{"formula": "glassy InGaZnO4", "case": "Zn atom (bonded to 4 O; to 5 O without the defect; 2.42 Å from the defect) at an O vacancy (charge 0; the missing O was bonded to 2 In, 1 Ga and 1 Zn; nearest metals In at 2.0 Å, In at 2.1 Å, Ga at 2.4 Å, Zn at 2.4 Å and In at 3.2 Å)", "xc": "HSE06 on r2SCAN geometries", "remark": "such values missed their lab check; a learned potential made the glass", "C_Q(⁶⁷Zn) [MHz]": -21.2}